Simulation summary

rhombohedral MnW3P6O24 (#146)
functional: r²SCAN+U shifted to the HSE06 gap
no(589 nm): 1.55
refractive index along the c axis at 589 nm: 1.64

monoclinic C18H14ClNO3 (#4)
functional: r²SCAN+rVV10 shifted to the HSE06 gap
refractive index at 41° from [001] at a wavelength of 589 nm: 1.73
index of refraction along b at a wavelength of 589 nm: 1.85
real part of the refractive index at 589 nm with the electric field 44° off the a axis: 1.86

monoclinic UIn2CdCl8 (#10)
functional: r²SCAN+U shifted to the HSE06 gap
real part of the refractive index at 589 nm with the electric field 40° off the a axis: 1.89
index of refraction along b at a wavelength of 589 nm: 1.95
refractive index at 43° from [001] at a wavelength of 589 nm: 2.00

LiCoF4 (P21/c)
functional: r²SCAN+U shifted to the HSE06 gap
refractive index at 3° from [001] at a wavelength of 589 nm: 1.57
index of refraction along b at a wavelength of 589 nm: 1.60
refractive index at 589 nm nearly normal to the bc plane: 1.70

monoclinic Cr4OF11 (#3)
functional: r²SCAN+U shifted to the HSE06 gap
refractive index n at 589 nm for polarisation normal to (100): 1.67
index of refraction along b at a wavelength of 589 nm: 1.68
refractive index along the c axis at 589 nm: 2.11

orthorhombic Fe5CaO7 (#63)
functional: r²SCAN+U shifted to the HSE06 gap
refractive index at 589 nm for light polarized along a: 2.25
index of refraction along b at a wavelength of 589 nm: 2.21
refractive index along the c axis at 589 nm: 2.06

tetragonal ZnHgTe2 (#115)
functional: r²SCAN+rVV10 shifted to the HSE06 gap
no(589 nm): 3.51
refractive index along the c axis at 589 nm: 3.54

orthorhombic MoGaLi2F8 (#65)
functional: r²SCAN+U shifted to the HSE06 gap
refractive index at 589 nm for light polarized along a: 1.56
index of refraction along b at a wavelength of 589 nm: 1.51
refractive index along the c axis at 589 nm: 1.56

rhombohedral BiNaCs2Cl6 (#148)
functional: r²SCAN shifted to the HSE06 gap with spin–orbit coupling
no(589 nm): 1.89
refractive index along the c axis at 589 nm: 1.88

monoclinic PaCr2RbO8 (#12)
functional: r²SCAN shifted to the HSE06 gap
index of refraction along b at a wavelength of 589 nm: 2.10
n (λ = 589 nm, E nearly ⊥ ab): 2.12
real part of the refractive index at 589 nm with the electric field 8° off the a axis: 2.26

KOsCl6 (R-3)
functional: r²SCAN+rVV10 shifted to the HSE06 gap
no(589 nm): 2.76
refractive index along the c axis at 589 nm: 2.58

monoclinic LaSe2F (#8)
functional: r²SCAN shifted to the HSE06 gap
index of refraction along b at a wavelength of 589 nm: 2.39
refractive index at 27° from [001] at a wavelength of 589 nm: 2.87
real part of the refractive index at 589 nm with the electric field 52° off the a axis: 3.25

Ca(OH)2 (P-3m1)
functional: r²SCAN+rVV10 shifted to the HSE06 gap
no(589 nm): 1.61
refractive index along the c axis at 589 nm: 1.59
observed: refractive index = 1.574 (trigonal, single crystal, at 589 nm, in the basal plane), refractive index = 1.547 (trigonal, single crystal, at 589 nm, along c)

monoclinic Be2BaH6 (#15)
functional: r²SCAN shifted to the HSE06 gap
real part of the refractive index at 589 nm with the electric field 32° off the a axis: 1.90
index of refraction along b at a wavelength of 589 nm: 1.94
refractive index at 15° from [001] at a wavelength of 589 nm: 1.97

orthorhombic SnSr2Se3 (#71)
functional: r²SCAN+rVV10 shifted to the HSE06 gap
refractive index at 589 nm for light polarized along a: 2.95
index of refraction along b at a wavelength of 589 nm: 6.23
refractive index along the c axis at 589 nm: 2.91

orthorhombic NaO2 (#61)
functional: r²SCAN shifted to the HSE06 gap
refractive index at 589 nm for light polarized along a: 2.60
index of refraction along b at a wavelength of 589 nm: 2.32
refractive index along the c axis at 589 nm: 2.68